## AgKC2N2 in No. 166, -2% axial strain in the [1-100] direction
DFT (PBEsol) results
lattice parameter a: 4.125 angstrom
c-axis length: 27.97 angstrom
density: 2.373 g/cm3
mean distance to the closest neighbouring atom: 1.586 angstrom
shortest Ag–neighbor distance in the first coordination shell: 2.008 angstrom
longest Ag bond length in the first coordination shell: 2.008 angstrom
experimental value: unstrained AgKC2N2 (trigonal (F5_10), P-31c): density 2.364 g/cm³

## SnAl2ZnN4 in No. 6, Pm site ordering, fraction of unlike pairs = 62%
hybrid DFT (HSE06) results
lattice parameter a: 5.234 angstrom
cell parameter along the b axis: 3.237 angstrom
c-axis length: 5.609 angstrom
density: 5.138 g/cm3
mean distance to the closest neighbouring atom: 1.911 angstrom

## Y8C2BiSb3 in Amm2
PET-OMat-S (machine-learned potential) results
V/N: 26.0 Å³ per atom

## Ni2YB2C in No. 139, shear strain of +4.5% between the [001] and [100] directions
revTPSS results
N(E) within ~0.2 eV of EF: 0.499 states/eV per atom

## H2Cd2O3 in No. 164
DFT (LDA) results
remark: doubtful: it includes the strain energy of another functional's geometry
ΔHf: -1.21 eV/atom

## FeGe2F6 in P-1, -3% biaxial strain in the (001) plane
DFT (r2SCAN) results
total magnetic moment per atom: 0.44 μB per atom

## LaC2 in No. 225, constrained to the LaN2 lattice
LDA (VWN) results
N(E) within ~0.2 eV of EF: 0.890 states/eV per atom
average electron speed at the Fermi level: 5.064 10⁵ m/s

## Cd2Zn2S2SeTe in No. 39
GAM results
V/N: 27.3 Å³ per atom

## Ta2Mg2O7 in No. 227
DFT (PBEsol) results
V/N: 12.0 Å³ per atom

## Ag6Ni5Mn in No. 71
SevenNet-0 (machine-learned potential) results
remark: without LO-TO splitting
highest phonon wavenumber at q = 0 (without LO–TO splitting): 207 1/cm

## Pd2PtHg2O8 in C2/m
DFT (r2SCAN) results
remark: doubtful: two programs disagree under PBEsol
extinction coefficient κ (λ = 193 nm): 1.541

## IrCa6O in No. 162
hybrid DFT (HSE06) results
remark: doubtful: the average over energy may be far from the value at the Fermi level itself, and can even change the other way
N(E) within ~0.2 eV of EF: 0.555 states/eV per atom

## NiCuYBaO5 in No. 99
DFT (r2SCAN) results
ΔHf: -2.23 eV/atom

## ZrRb2I3Br3 in No. 166, pressurized to 2 GPa
DFT (r2SCAN) results
V/N: 35.6 Å³ per atom

## Al3Cu2NiSc3 in No. 189
WC results
N(E) within ~0.2 eV of EF: 0.579 states/eV per atom

## GaInP2 in No. 156, +1.5% equibiaxial strain in (0001)
AM05 results
mh* (harmonic average over directions): 0.172 m0

## PdTiGe in No. 187
DFT (PBEsol) results
lowest zone-center optical phonon frequency (negative if imaginary): 88.31 1/cm

## VHgS2 in No. 26, ferromagnetically ordered
rVV10 results
incompressibility: 46 GPa

## MoSnTe4 in No. 8
r²SCAN+rVV10 results
mean first-shell distance ⟨R⟩ for the Te site: 2.832 angstrom

## FeWB2 in No. 62
DFT (r2SCAN) results
V/N: 9.1 Å³ per atom

## Al4Te2SeS in R3m
r²SCAN+D3(BJ) results
density: 3.639 g/cm3
mean distance to the closest neighbouring atom: 2.516 angstrom
lattice parameter a: 3.871 angstrom
c-axis length: 50.03 angstrom
average distance from the Al site to its 4 nearest neighbors: 2.538 angstrom

## SbIn3S6 in No. 11
vdW-DF-cx results
remark: doubtful: it includes the strain energy of another functional's geometry
ΔHf: -0.64 eV/atom

## LuAlB2O6 in R-3
DFT (LDA) results
remark: doubtful
mh* (harmonic average over directions): 2.185 m0

## InPd2Mn in No. 225, (001) in-plane biaxial strain of +3%, no out-of-plane cell relaxation
DFT (PBEsol) results
mean distance to the closest neighbouring atom: 2.786 angstrom
shortest In–neighbor distance in the first coordination shell: 2.786 angstrom
longest In bond length in the first coordination shell: 2.786 angstrom

## PtAl2Fe9 in No. 164
hybrid DFT (HSE06) results
total magnetic moment per atom: 2.18 μB per atom

## Cd4SnSe5 in I4/mmm, +1.5% uniaxial strain along [110], other dimensions held
DFT (PBEsol) results
calculated Eg: 0.00 eV

## pre-perovskite PbTiO3 in I4/m, at 5 GPa
DFT (PBEsol) results
mh* (harmonic average over directions): 1.101 m0

## PdNb2Te4 in No. 12
SOGGA results
V/N: 22.5 Å³ per atom

## ZrVSi2O7 in C2, spins alternating (001) planes
hybrid DFT (HSE06) results
total magnetic moment per atom: 0.00 μB per atom

## GaInB2As4 in No. 1, +1.5% equibiaxial strain in (001)
r²SCAN50 results
calculated smallest direct gap: 2.783 eV

## RhC4N2H4Br2 in No. 65
PBEsol+SOC results
total magnetic moment per atom: 0.07 μB per atom

## Ba2CoLiN in P4/mmm
DFT (r2SCAN) results
stiffness matrix element C33: 213.3 GPa
stiffness matrix element C44: 17.36 GPa
Hill-averaged Poisson ratio: 0.268
longitudinal sound velocity vl (polycrystalline): 4.124 km s⁻¹
polycrystalline shear wave velocity: 2.321 km s⁻¹
θD^el: 265.6 K